First-principles data

formula; symmetry; case; theory; full-matrix-element hole mobility [cm²/Vs]
SiAs4S8; I-4; carriers: holes; full matrix elements in PBEsol, on HSE06's bands; 2
tetragonal Be₃ZnTe₄; I4̄2m; carriers: holes; full matrix elements in PBEsol, on HSE06's bands; 280
CdBeTe2; P-4m2; carriers: holes; full matrix elements in PBEsol, on HSE06's bands; 290
trigonal GeSiC₂; P3m1; carriers: holes; full matrix elements in PBEsol, on HSE06's bands; 220
trigonal WBSe₃; P3̄m1; carriers: holes; full matrix elements in PBEsol, on HSE06's bands; 390
tetragonal AlMg₂AgTe₄; I4̄2m; carriers: holes; full matrix elements in PBEsol, on HSE06's bands; 65
SrZnOTe; R3m; carriers: holes; full matrix elements in PBEsol, on HSE06's bands; 77
hexagonal GaN; -; -; full matrix elements in PBEsol, on HSE06's bands; 61
orthorhombic AlLiSi₃C₄; Pmn2₁; carriers: holes; full matrix elements in PBEsol, on HSE06's bands; 260
CaPo; Fm-3m; carriers: holes; full matrix elements in PBEsol, on HSE06's bands; 140
orthorhombic SiC; Pnnm; carriers: holes; full matrix elements in PBEsol, on HSE06's bands; 140
tetragonal AlCuTe₂; I4̄2d; -; full matrix elements in PBEsol, on HSE06's bands; 330